silicon carbide in F-43m, Si-site Ta impurity at the Lomer edge dislocation with C core, Burgers vector 1/2⟨110⟩, line along ⟨110⟩, glide plane (001), core structure: 5/7 ring, one defect per 12.3 Å of line / r²SCAN (remark: the crystal between the cell's cores is strongly sheared) / distance from Ta to its nearest atom (at the core, charge +1) 2.04 Å / Löwdin charge of Ta (at the core, charge +1) 1.33 e / distance of its best site from the core's centre (charge +1) 3.0 Å / excess Voronoi volume of its best site in the clean core (charge +1) 19.8 %
gaseous Zn(NCO)2, name: bis(isocyanato)zinc / binary-encounter-Bethe (BEB) theory on G0W0 levels//ωB97X-D3(BJ) (remark: not checked against measurements) / electron energy at the peak of the ionization cross section 98 eV
quartz (silica) in P3221, C-on-O substitution adjacent to a Ga-on-Si substitution (CO–GaSi), in its lowest form at each charge / HSE (remark: the supercell may bias an open shell's anisotropy; not checked against measurements) / change in formation energy at a hydrostatic volume change of -1.5% (charge -1, Fermi level at the valence band top) 69 meV / change in formation energy at a hydrostatic volume change of +1.5% (charge -1, Fermi level at the valence band top) -68 meV / change in formation energy at -2% biaxial strain in the (001) plane (charge -1, Fermi level at the valence band top) 182 meV / change in formation energy at +2% biaxial strain in the (001) plane (charge -1, Fermi level at the valence band top) -192 meV / change in formation energy at -1% strain under uniaxial stress along [100] in the most favourable orientation (charge -1, Fermi level at the valence band top) 8 meV / change in formation energy at +1% strain under uniaxial stress along [100] in the most favourable orientation (charge -1, Fermi level at the valence band top) -98 meV
gaseous Ru(Me-amd)(CO)2, name: dicarbonyl(N,N'-dimethylacetamidinato)ruthenium / binary-encounter-Bethe (BEB) theory on G0W0 levels//ωB97X-D3(BJ) (remark: not checked against measurements) / peak total electron-impact ionization cross section 28.5 Å² / electron energy at the peak of the ionization cross section 78 eV
InAl3P4 in P-43m, Li-on-Al substitution (LiAl), an ordered alloy / r²SCAN / Bader charge of the Li atom (defect charge +4) 0.87 e / Bader charge of the Li atom (defect charge 0) 0.86 e / Bader charge of the Li atom (defect charge -2) 0.85 e
TiN(100) (clean surface), surface Ti atom (bonded to 5 N, and to C of the adsorbate; 0.1 Å below the adsorbate-free surface's top heavy atom; one of 4 alike) beside reacted CF (split into C (on N and Ti) and F (on Ti)), coverage 0.86 per nm² / r2SCAN on r2SCAN+rVV10 geometries (remark: other products may be lower) / Bader charge of Ti (ground state) 1.81 e / Bader charge of Ti (with the core hole, counting its charge) 1.44 e / range of the initial-state Ti 2p3/2 shifts over the like atoms (highest less lowest) 0.05 eV
gas-phase protolysis Ni(tmeda)Cl2 + HN(CH3)2 → Ni(N(CH3)2)(tmeda)Cl + HCl, tmeda: tetramethylethylenediamine / collision-limit rate theory on ωB97M-V//ωB97X-D3(BJ) (remark: this method missed its lab check on rates; no saddle was found, and the real rate may be far lower) / log10 of an upper bound on the rate constant in cm³ molecule⁻¹ s⁻¹ (100 °C, high-pressure limit) -31.5 / log10 of an upper bound on the rate constant in cm³ molecule⁻¹ s⁻¹ (200 °C, high-pressure limit) -27.1 / log10 of an upper bound on the rate constant in cm³ molecule⁻¹ s⁻¹ (300 °C, high-pressure limit) -24.2 / log10 of an upper bound on the rate constant in cm³ molecule⁻¹ s⁻¹ (400 °C, high-pressure limit) -22.1
niobium disilicide in P6222, Mg-on-Nb substitution (MgNb) / r²SCAN (remark: not checked against measurements) / solution energy (against bulk Mg and bulk Nb) 3.01 eV
Si(110), with one H on each top Si atom, etch step (*Si)(*SiH)2SiH + F2(g) → (*Si)(*SiH)2SiF + HF(g) (F2 replacing H), 1.25 nm² cell / RPBE//r2SCAN+rVV10 (remark: not checked against measurements; the molecule's second half may instead land elsewhere or escape) / reaction energy (from the separated reactants to the adsorbed products, before desorption) -6.22 eV / desorption energy of the gaseous product -0.02 eV
diamond-cubic germanium, S on a lattice site (SGe), charge +2, no free-carrier scattering, 1e20 defects/cm³, 300 K, relaxation-time approximation / PBEsol (partly with r2SCAN force constants) + T-matrix and Boltzmann transport (remark: the same calculation in r2SCAN missed its lab check on dopants that give free carriers; from a small supercell, whose images affect the defect strongly; the host's gap nearly or wholly closes in this functional; the force constants are rough; sensitive to a small gap between the defect's levels) / phonon frequency (below which 50% of the heat is carried) 1.1 THz / phonon mean free path (below which 50% of the heat is carried) 640 nm
Ni(100) (FM state) with Br on one Ni site 1.7 Å deep, Br relaxes off the site / BEEF-vdW on rescaled rev-vdW-DF2 geometries (remark: the same calculation in rev-vdW-DF2 missed its lab check on pure metals; metastable, as the impurity lies over 1 eV lower away from the site) / substitution energy (Br taken from gaseous HBr minus ½ H2, Ni returned to ferromagnetic solid Ni) 2.75 eV / segregation energy (from the like site 5.2 Å deep, negative if this site is favored) -0.06 eV
monoclinic gallium oxide, Cl-on-O substitution adjacent to a Mg-on-Ga substitution (ClO–MgGa), charge +1, spin 1/2, on the O site with 3 Ga at a mean 1.91 Å and the Ga site with 6 O at a mean 2.00 Å, about C1 symmetry, nucleus: Ga with 4 O at 1.81 to 1.92 Å, 1.92 Å from the atom with the most spin / r2SCAN on HSE06 geometries / quadrupole coupling eQVzz/h of ⁶⁹Ga 26.1 MHz / net spin on the atom (in its Voronoi cell) -0.006 electrons
2H-molybdenum diselenide in P63/mmc, Ti interstitial (Ti_i) / DD-RSH-CAM (remark: this charge state isn't settled) / distance from the Ti atom to its nearest neighbour, Se (charge +2) 2.60 Å / distance from the Ti atom to its nearest neighbour, Se (charge 0) 2.59 Å / distance from the Ti atom to its nearest neighbour, Se (charge -1) 2.58 Å
wurtzite aluminum nitride in P63mc, Hf-on-Al substitution (HfAl), charge -1, spin 1, about Cs symmetry, nucleus: Al with 4 N at 1.87 to 1.91 Å, 5.35 Å from the atom with the most spin, mean of 2 alike / DD-PBE0 on HSE06 geometries (remark: the ground state is unsure) / quadrupole coupling eQVzz/h of ²⁷Al 2.68 MHz / net spin on the atom (in its Voronoi cell) 0.007 electrons
HfSiO4 in I41/amd, Sb on Hf's site, charge 0, spin 1/2, about D2d symmetry, nucleus: Si with 4 O at 1.62 Å, 3.01 Å from the atom with the most spin, mean of 2 alike / HSE (remark: this charge is never the stable one; the isotropic part lacks core polarization) / isotropic ²⁹Si hyperfine coupling a 4.09 MHz / axial ²⁹Si hyperfine coupling b (A∥ = a + 2b) -0.64 MHz
fluorinated wurtzite ZnO(10-10), with 11.9 F per nm², Cl atom (bonded to Mo) of intact adsorbed MoO2Cl2, coverage 0.75 per nm² / r2SCAN ΔSCF on r2SCAN+rVV10 geometries (remark: its lab check passed, but had no case like this; the surface is metastable, as it has a lower form; partly dissociated, with a bond stretched by over 18%; at best metastable, as a reacted form is lower; a bond of the surface opens) / core-level Cl 2p3/2 binding energy (from the vacuum level of the adsorbate-free surface, calibrated to one measured line) 205.09 eV
bare rutile TiO2(110), N atom (in C6H14N; bonded to 2 C, and to Ti of the surface) of the adsorbed product of the step SiH3(NiPr2) → SiH3* + NiPr2*, coverage 0.87 per nm² / r2SCAN+rVV10 (remark: the product may have lower forms) / shortest bond length N-C 1.48 Å / longest bond length N-C 1.49 Å / bond length N-Ti (to the surface) 1.88 Å / height above the adsorbate-free surface's top heavy atom 1.1 Å
the first transition state in the aqueous cleavage of the Si-O bond of Si(OH)2F-OSiH3 (a cluster model of SiO2) by F⁻, 6 further explicit waters, etchant at 1 mol/L, associative path; at this point: Si-F forms / B3LYP-D4/C-PCM / Si-O distance (bond to the leaving group) 1.630 Å / magnitude of the imaginary frequency 184 cm-1 / Si-F distance (forming bond) 2.331 Å / angle between the forming bond and the bond to the leaving group 79 degrees
alpha-quartz germanium dioxide in P3121, Hf-on-Ge substitution adjacent to a N-on-O substitution (HfGe–NO), charge +1, spin 1, about C1 symmetry, nucleus: N with 1 Ge at 1.90 Å and 1 Hf at 2.35 Å, part of the defect and with the most spin / DD-PBE0 on HSE06 geometries / isotropic ¹⁴N hyperfine coupling a 25.6 MHz / axial ¹⁴N hyperfine coupling b (A∥ = a + 2b) -22.3 MHz / quadrupole coupling eQVzz/h of ¹⁴N -3.80 MHz / net spin on the atom (in its Voronoi cell) 1.891 electrons
unpassivated monoclinic WO3(001) surface, reaction H2O → OH* + H* (dissociative adsorption), 1.08 nm² cell / RPBE//r2SCAN+rVV10 (remark: r2SCAN+rVV10 missed its lab check on barriers) / activation barrier (from the adsorbed state) 1.27 eV / transition-state energy (relative to the separated reactants) 0.89 eV / reverse barrier -0.06 eV / overall barrier (largest rise from any state to a later one) 1.33 eV
bare W(110), surface W atom (bonded to 10 W, and to W and Cl of the adsorbate; 0.1 Å above the adsorbate-free surface's top heavy atom; one of 4 alike) beside the adsorbed product of the step WCl4* → WCl3* + Cl* (earlier: WCl5 dissociates at its bond to Cl), coverage 0.88 per nm² / r2SCAN+rVV10 (remark: the product may have lower forms) / shortest bond length W-W 2.74 Å / longest bond length W-W 3.21 Å / bond length W-W (to the adsorbate) 2.56 Å / bond length W-Cl (to the adsorbate) 2.63 Å
amorphous mixed oxide of indium, gallium and zinc in the atomic proportions 1:3:2, O atom (bonded to 1 In, 1 Ga and 2 Zn at 1.94 to 2.19 Å), defect-free, quenched sample 6 / r²SCAN (remark: such values missed their lab check; a learned potential made the glass) / quadrupole coupling C_Q of ¹⁷O 1.71 MHz / field-gradient asymmetry η 0.57
bare NiSi(010), in the setting Pnma, whose b is the shortest axis, O atom (bonded to C; O-C 1.14 Å; one of 3 alike) of intact adsorbed dicobalt hexacarbonyl tert-butylacetylene, coverage 0.44 per nm² / RPBE ΔSCF on r2SCAN+rVV10 geometries (remark: its lab check passed, but had no case like this; the thin slab distorts; the surface is metastable, as it has a lower form; partly dissociated, with a bond stretched by over 18%; a bond of the surface opens; a charge-transfer final state, so the main line may lie higher) / core-level O 1s binding energy (from the Fermi level, calibrated to one measured line) 532.70 eV
*Al(CH3)2 + *RuF5 → *Al(CH3)2F + *RuF4 on the mixed Al/Ru-terminated RuAl(110) surface / harmonic transition-state theory on rev-vdW-DF2 (remark: this method missed its lab check on barriers) / log10 of the forward rate constant in s⁻¹ (200 °C, per site at unit coverages) 9.8 / log10 of the forward rate constant in s⁻¹ (300 °C, per site at unit coverages) 10.2 / log10 of the forward rate constant in s⁻¹ (400 °C, per site at unit coverages) 10.5 / log10 of the backward rate constant in s⁻¹ (300 °C, per site at unit coverages) -2.9